Task: estimate the a learned potential result for amorphous Al42Si40Ta18 oxynitride with 21% N.
Answer: density 3.801 g/cm3, atomic density (N) 75.744 atoms/nm³ and mean cationic coordination number 4.311

Task: estimate the r2SCAN+rVV10 result for 68SiO2·32CaO glass (remark: a learned potential made the glass).
Answer: density 2.62 g/cm3

Q: What does r2SCAN+rVV10 give for 38.5Ga2O3·25.4In2O3·36.1ZnO glass (remark: a learned potential made the glass)?
A: The density is 5.814 g/cm3, the elastic modulus is 100.091 GPa, the mean cationic coordination number ⟨CN⟩ is 4.785, the bond length (mean) is 2.003 Å and the formation energy relative to the pure elements is -1.844 eV atom⁻¹.

Q: What does r2SCAN+rVV10 give for amorphous In46Al35Sn11Zn8 oxide (remark: a learned potential made the glass)?
A: The density is 5.60 g/cm3.

Task: estimate the r2SCAN+rVV10 result for 85.1ZnO·14.9Ga2O3 glass (remark: a learned potential made the glass).
Answer: density 5.42 g/cm3

Q: What does r2SCAN+rVV10 give for 51.5Ta2O5·36.4GeO2·12.1TeO2 glass (remark: a learned potential made the glass)?
A: The density is 6.554 g/cm3, the elastic modulus is 80.331 GPa, the mean cationic coordination number ⟨CN⟩ is 5.142, the bond length (mean) is 1.917 Å and the formation energy relative to the pure elements is -2.605 eV atom⁻¹.

Q: What does r2SCAN+rVV10 give for In11Sb57Te18Se14 glass (remark: a learned potential made the glass)?
A: The density is 6.066 g/cm3, the elastic modulus is 30.877 GPa, the average coordination number is 3.137, the bond length (mean) is 2.876 Å and the formation energy relative to the pure elements is -0.047 eV atom⁻¹.

Q: What does r2SCAN+rVV10 give for 21.9In2O3·38.7MgO·32.3ZnO·7.1Ga2O3 glass (remark: a learned potential made the glass)?
A: The density is 5.41 g/cm3.

Q: What does r2SCAN+rVV10 give for 92ZrO2·8HfO2 glass (remark: a learned potential made the glass)?
A: The density is 5.830 g/cm3, the elastic modulus is 147.420 GPa, the mean cationic coordination number ⟨CN⟩ is 6.550, the bond length (mean) is 2.135 Å and the formation energy relative to the pure elements is -3.664 eV atom⁻¹.

Task: estimate the r2SCAN+rVV10 result for 75.4Ta2O5·24.6ZrO2 glass (remark: a learned potential made the glass).
Answer: density 7.317 g/cm3, elastic modulus 96.227 GPa, mean cationic coordination number ⟨CN⟩ 5.690, bond length (mean) 1.979 Å and formation energy relative to the pure elements -3.098 eV atom⁻¹

Task: estimate the r2SCAN+rVV10 result for 52.8In2O3·37.4SiO2·9.8Ga2O3 glass (remark: a learned potential made the glass).
Answer: density 5.625 g/cm3, elastic modulus 94.307 GPa, mean cationic coordination number ⟨CN⟩ 5.081, bond length (mean) 2.027 Å and formation energy relative to the pure elements -2.108 eV atom⁻¹

Q: What does r2SCAN+rVV10 give for 66.7SiO2·16.7Al2O3·16.7P2O5 glass (remark: a learned potential made the glass)?
A: The density is 2.41 g/cm3.